BN (boron nitride) (No. 216), B self-interstitial (B(i)), spin state with total moment 0 μB for defect charge +1 and 1 μB for defect charge 0, metastable form of the defect at charge +1 | hybrid DFT (HSE06) (remark: the carrier changes its orbital on the way; one vibration describes it poorly; from an extrapolated curve; such barriers missed their lab check, and real ones can be far lower) | classical hole capture barrier at charge 0 from the configuration coordinate diagram 0.99 eV
alpha-alumina, Sn-for-Al substitution (Sn(Al)), μ_tot(q = 0) = 1 μB, μ_tot(q = -1) = 0 μB | hybrid DFT (HSE06) (remark: one charge is never the lowest (negative U); such values missed their lab check) | relaxation energy in charge state 0, from the equilibrium geometry of charge state -1 1.51 eV | mean number of phonons emitted (Huang–Rhys factor) on relaxing in charge state 0 from the charge -1 geometry 30 | effective phonon energy at charge 0, 0/-1 configuration coordinate 42 meV | relaxation energy in charge state -1, from the equilibrium geometry of charge state 0 1.56 eV | mean number of phonons emitted (Huang–Rhys factor) on relaxing in charge state -1 from the charge 0 geometry 33 | effective phonon energy at charge -1, 0/-1 configuration coordinate 40 meV
α-quartz germanium dioxide, complex formed by a Hf-for-Ge substitution and a P-for-Ge substitution (Hf(Ge)–P(Ge)), in the q = +1 charge state | DFT (r2SCAN) | q_Bader(O) for one atom 2.9 Å from the defect center (higher of 2 distinct values at this distance) -1.24 e | q_Bader(O) for one atom 3.2 Å from the defect center -1.25 e | q_Bader(Ge) for one atom 3.4 Å from the defect center 2.53 e | mean QTAIM charge q(Ge) of 2 atoms 3.8 Å from the centre of the defect 2.52 e | q_Bader(Ge) for one atom 4.1 Å from the defect center 2.52 e | q_Bader(Ge) for one atom 4.6 Å from the defect center 2.54 e
amorphous In-Zn mixed oxide with a molar In-to-Zn ratio of 2:1, O atom (neighbours In at 2.10 Å (which has 4 O), In at 2.11 Å (5 O), In at 2.17 Å (5 O); 1.89 Å from the defect) at an O vacancy (charge +2; the missing O was bonded to 2 In and 1 Zn; nearest metals In at 2.4 Å, Zn at 2.6 Å, In at 2.8 Å, In at 3.0 Å and In at 3.1 Å) | r2SCAN ΔSCF (remark: not checked against measurements; a learned potential made the glass; without the cell's charged background, about 0.2 eV higher per unit of positive charge) | O 1s chemical shift in binding energy, referenced to the average of all O sites in the defect-free film 0.43 eV